Calculated properties

LDA + Landauer transport run on fcc Cu Σ7 (111) twist boundary with Co, on Cu sites, solute coverage 0.86 atoms/nm² (remark: the same calculation in r2SCAN missed its lab check on pure metals' clean boundaries; the solute hardly binds there; the solute's site lies off the boundary plane; the solute changed the boundary's structure; what a magnetic solute adds depends strongly on the functional; may not be converged) finished: specific resistance of one spin channel alone (spin up) = 0.229 fΩ m², specific resistance of one spin channel alone (spin down) = 0.491 fΩ m²